{"formula": "the gas-phase reaction GaF → Ga + F", "xc": "PBE0-D3(BJ)", "remark": "not checked against measurements", "bond-breaking enthalpy at 298 K [kJ mol⁻¹]": 565.5, "entropy of reaction, ΔS_rxn (T = 298 K, P = 1 bar) [J/(mol K)]": 100}
{"formula": "gas-phase reaction HfF(NMe2)3 → Hf(NMe2)3 + F", "xc": "ωB97M(2)//PBE0-D3(BJ)", "remark": "not checked against measurements", "bond-breaking enthalpy at 298 K [kJ mol⁻¹]": 678.9}
{"formula": "gas-phase reaction Ti(NEt2)4 → Ti(NEt2)3 + NEt2", "xc": "ωB97M(2)//PBE0-D3(BJ)", "remark": "not checked against measurements", "bond-breaking enthalpy at 298 K [kJ mol⁻¹]": 335.4}
{"formula": "gas-phase reaction Si(vinyl)F3 → SiF3 + vinyl", "xc": "r2SCAN-D4//PBE0-D3(BJ)", "remark": "not checked against measurements", "bond-breaking enthalpy at 298 K [kJ mol⁻¹]": 418.8}
{"formula": "gas-phase reaction AsI2 → AsI + I", "xc": "CCSD(T)//PBE0-D3(BJ)", "bond-breaking enthalpy at 298 K [kJ mol⁻¹]": 185.1}
{"formula": "the gas-phase reaction SiCpCl3 → SiCl3 + Cp", "xc": "PBE0-D3(BJ)", "remark": "not checked against measurements", "bond-breaking enthalpy at 298 K [kJ mol⁻¹]": 302.1, "entropy of reaction, ΔS_rxn (T = 298 K, P = 1 bar) [J/(mol K)]": 195}
{"formula": "the gas-phase reaction SiF4(NH2Me) → SiF4 + MeNH2", "xc": "ωB97M-V//PBE0-D3(BJ)", "remark": "not checked against measurements", "bond-breaking enthalpy at 298 K [kJ mol⁻¹]": 50.7, "Δ_rG (298 K, 1 bar) [kJ mol⁻¹]": 6, "Δ_rG (500 K, 1 bar) [kJ mol⁻¹]": -26, "Δ_rG (700 K, 1 bar) [kJ mol⁻¹]": -56}
{"formula": "gas-phase reaction IrCp(CO)(OH2) → IrCp(OH2) + CO", "xc": "ωB97M(2)//PBE0-D3(BJ)", "remark": "not checked against measurements", "bond-breaking enthalpy at 298 K [kJ mol⁻¹]": 285.8}